First-principles data

With transition-state theory on RPBE with r2SCAN+rVV10's prefactor, we obtain for a Rh adatom on Cu(100) (remark: the same calculation in r2SCAN+rVV10 missed its lab check on barriers; the prefactor is assumed, and may be tenfold off) a Γ_ex per path for adatom exchange with a surface atom at 25 °C of 9.2 s⁻¹, a Γ_ex per path for adatom exchange with a surface atom at 100 °C of 2000 s⁻¹, a Γ_ex per path for adatom exchange with a surface atom at 250 °C of 940000 s⁻¹ and a Γ_ex per path for adatom exchange with a surface atom at 400 °C of 2.8e+07 s⁻¹.

With transition-state theory on RPBE with r2SCAN+rVV10's prefactor, we obtain for a single Mo adatom on the Ta_0.75Au_0.25 top layer of Ta(110) (remark: not checked against measurements; the added element's arrangement is assumed; the prefactor is assumed, and may be tenfold off) a Γ_ex per path for adatom exchange with a surface atom at 25 °C of 0.86 s⁻¹, a Γ_ex per path for adatom exchange with a surface atom at 100 °C of 330 s⁻¹, a Γ_ex per path for adatom exchange with a surface atom at 250 °C of 290000 s⁻¹ and a Γ_ex per path for adatom exchange with a surface atom at 400 °C of 1.3e+07 s⁻¹.